Simulation summary

## tetragonal sodium gold carbide (NaAuC$_{2}$) (P4/mmm, #123)
HSE06 hybrid DFT results
a-axis length: 3.794 Å
c: 5.209 Å
mass per unit volume: 5.404 g/cm3
avg. NN distance r$_{NN}$: 1.802 Å
minimum atomic pair distance r$_{min}$: 1.234 Å

## LaNbO4 (P2/c), neutral Nb vacancy, 24-atom cell
GGA-PBEsol results
mean outward relaxation of the nearest neighbours around the defect: 0.382 Å
maximum host-atom displacement: 0.952 Å

## triclinic intermetallic FeCoPt$_{6}$Cu$_{8}$ (P-1, #2)
EAM (force field) results
G$_{H}$: 47.39 GPa
Young's modulus (Voigt–Reuss–Hill average): 130.3 GPa
Γ-point frequency of the computational cell's topmost phonon branch: 272.4 cm^-1
alloy formation enthalpy from the C2/m parent compounds CoPt$_{3}$Cu$_{4}$ and FePt$_{3}$Cu$_{4}$: -0.654 meV/atom
Poisson's ratio ν$_{H}$ in the Hill approximation: 0.374
longitudinal sound velocity v$_{l}$ (polycrystalline): 3.961 km s⁻¹

## L12 Fe$_{3}$Ge, Sn$_{\mathrm{Fe}}$ center, doped with 8.33% tin
PBEsol+DMFT results
max. long-lived d moment (PM state): 2.298 μB
maximum short-time (τ = 0) d-shell moment: 2.583 μB

## Sn2PtS5Se (Cm), sheet, 1 layer
HISS results
calculated smallest valence-to-conduction band gap at the same k-point: 3.014 eV

## orthorhombic intermetallic V$_{2}$Pt (Fmmm, #69), (001) face, 17.6 Å slab
GGA-PBEsol results
surface formation energy: 3.46 J m-2

## tetragonal titanium sulfide (TiS) (I4$_{1}$md, #109), (110) face, 11.3 Å slab
HISS results
calculated energy gap: 0.68 eV

## trigonal ordered In$_{0.5}$Ga$_{0.5}$S$_{0.5}$Se$_{0.5}$ (P3m1, #156), sheet, 4 ML
HSE06+D3 results
electron band mass: 0.18 m0

## Co2Zn2Ga (P4/mbm), (100) surface, 5.9 Å film
AM05 results
vacuum work function: 3.89 eV

## monoclinic Sc$_{4}$SbS$_{2}$ (P2$_{1}$/m, #11), V$_{\mathrm{Sc}}^{0}$ center (4-fold site), 28-atom host supercell
HSE06 hybrid DFT results
DOS within ~0.4 eV of E$_{F}$: 0.410 states/eV per atom

## orthorhombic Cu$_{2}$GeS$_{3}$ (Cmc2$_{1}$, #36), (010) face, 9.6 Å slab
r2SCAN meta-GGA results
surface formation energy: 0.38 J m-2

## orthorhombic intermetallic CaNiIn$_{4}$ (Cmcm, #63), (110) face, 12.7 Å slab
HISS results
DOS within ~0.2 eV of E$_{F}$: 0.365 states/eV per atom